LuNbO4 in Cmmm by RPBE -> CBM effective mass 0.87 m_e
LuGa3O6 in Cm, -1.2% biaxial strain in the (010) plane by GGA-PBE -> CBM effective mass 0.27 m_e
alpha-GeSe in Pnma, +1.5% uniaxial strain along [001], other dimensions held by rev-vdW-DF2 -> CBM effective mass 0.25 m_e
ordered Si₀.₅Ge₀.₅ in Cm by optB88-vdW (remark: doubtful) -> CBM effective mass 0.24 m_e
YGaAlN₃ in Cm by GGA-PBE -> CBM effective mass 0.69 m_e
LiNO₃ (lithium nitrate) in R3̄c by DFT-LDA -> CBM effective mass 4.04 m_e
YGaAl2O6 in R3 by GGA-PBEsol -> CBM effective mass 0.38 m_e
ordered Sn₀.₅Ge₀.₅O₂ in I4₁md, +3% biaxial strain in the (001) plane, other dimensions held by GGA-PBEsol -> CBM effective mass 0.17 m_e